At the r2SCAN+rVV10 level, Bi2 Cs2 Sn1 in Ibam shows a heat of formation of -0.44 eV per atom.
At the hybrid DFT (HSE06) level, pyrite PtP2 shows a calculated bandgap of 1.69 eV.